| compound | symmetry | theory | result |
|---|---|---|---|
| monoclinic Be2PH | Pm, no. 6 | r²SCAN | elastic stiffness constant C11 152 GPa; elastic stiffness constant C12 50.3 GPa; elastic stiffness constant C13 28.2 GPa; elastic stiffness constant C22 215 GPa; elastic stiffness constant C23 28.2 GPa; elastic stiffness constant C33 137 GPa |
| triclinic RbC2N7O6 | P-1, no. 2 | r²SCAN | elastic stiffness constant C44 5.6 GPa; elastic stiffness constant C55 6.5 GPa; elastic stiffness constant C66 5.7 GPa; elastic stiffness constant C14 -0.2 GPa; elastic stiffness constant C15 0.4 GPa; elastic stiffness constant C16 -0.8 GPa |
| YMg9Au3 | C2/m | r²SCAN | elastic stiffness constant C46 -2.9 GPa |
| monoclinic C6H10CdCl4N2 | P2_1/c, no. 14 | r²SCAN+rVV10 | elastic stiffness constant C44 9.8 GPa; elastic stiffness constant C55 10.4 GPa; elastic stiffness constant C66 10.4 GPa; elastic stiffness constant C15 -5.8 GPa; elastic stiffness constant C25 -0.2 GPa; elastic stiffness constant C35 -2.1 GPa |
| rhombohedral Mg-Pd-In compound MgPd3In3 | R-3m, no. 166 | r²SCAN | elastic stiffness constant C11 159 GPa; elastic stiffness constant C12 74.9 GPa; elastic stiffness constant C13 73.6 GPa; elastic stiffness constant C33 196 GPa; elastic stiffness constant C44 30.9 GPa; elastic stiffness constant C14 15.0 GPa |
| orthorhombic Mg-Cu-Al compound MgCuAl2 | Cmcm, no. 63 | r²SCAN | elastic stiffness constant C11 154 GPa; elastic stiffness constant C12 34.6 GPa; elastic stiffness constant C13 71.3 GPa; elastic stiffness constant C22 169 GPa; elastic stiffness constant C23 53.2 GPa; elastic stiffness constant C33 144 GPa |
| monoclinic Ni-Rh-Ir compound Ni3Rh4Ir | C2/m, no. 12 | r²SCAN | elastic stiffness constant C11 415 GPa; elastic stiffness constant C12 191 GPa; elastic stiffness constant C13 138 GPa; elastic stiffness constant C22 379 GPa; elastic stiffness constant C23 194 GPa; elastic stiffness constant C33 431 GPa |
| Cu3AsS4 | Pmn21 | r²SCAN | elastic stiffness constant C11 129 GPa; elastic stiffness constant C12 61.3 GPa; elastic stiffness constant C13 44.6 GPa; elastic stiffness constant C22 131 GPa; elastic stiffness constant C23 46.7 GPa; elastic stiffness constant C33 169 GPa |
| orthorhombic Fe-Pd-Pt compound Fe2Pd3Pt3 | Pmmm, no. 47 | r²SCAN | elastic stiffness constant C11 290 GPa; elastic stiffness constant C12 177 GPa; elastic stiffness constant C13 184 GPa; elastic stiffness constant C22 294 GPa; elastic stiffness constant C23 179 GPa; elastic stiffness constant C33 285 GPa |
| tetragonal copper nickel sulfide Cu4NiS4 | I-42m, no. 121 | r²SCAN | elastic stiffness constant C11 116 GPa; elastic stiffness constant C12 68.6 GPa; elastic stiffness constant C13 72.3 GPa; elastic stiffness constant C33 117 GPa; elastic stiffness constant C44 37.1 GPa; elastic stiffness constant C66 38.9 GPa |
| Hf2GaGe3 | Amm2 | r²SCAN | elastic stiffness constant C44 87.7 GPa; elastic stiffness constant C55 81.1 GPa; elastic stiffness constant C66 120 GPa |
| triclinic Cu(C3H4O3N)2·2H2O | P-1, no. 2 | r²SCAN+rVV10 | elastic stiffness constant C44 10.7 GPa; elastic stiffness constant C55 13.3 GPa; elastic stiffness constant C66 15.6 GPa; elastic stiffness constant C14 -3.1 GPa; elastic stiffness constant C15 -3.4 GPa; elastic stiffness constant C16 13.8 GPa |
| monoclinic MnLaSrSbO6 | Pc, no. 7 | r²SCAN+U | elastic stiffness constant C46 -0.2 GPa |
| monoclinic Ba-Ag-In-Al compound Ba2Ag6InAl | C2/m, no. 12 | r²SCAN | elastic stiffness constant C44 29.9 GPa; elastic stiffness constant C55 16.1 GPa; elastic stiffness constant C66 26.4 GPa; elastic stiffness constant C15 5.0 GPa; elastic stiffness constant C25 -8.0 GPa; elastic stiffness constant C35 3.5 GPa |
| LaNi3Pd2 | P6/mmm | r²SCAN | elastic stiffness constant C11 205 GPa; elastic stiffness constant C12 116 GPa; elastic stiffness constant C13 88.5 GPa; elastic stiffness constant C33 237 GPa; elastic stiffness constant C44 53.0 GPa |
| orthorhombic CuInO5P | Pnma, no. 62 | r²SCAN | elastic stiffness constant C11 179 GPa; elastic stiffness constant C12 95.1 GPa; elastic stiffness constant C13 116 GPa; elastic stiffness constant C22 270 GPa; elastic stiffness constant C23 110 GPa; elastic stiffness constant C33 223 GPa |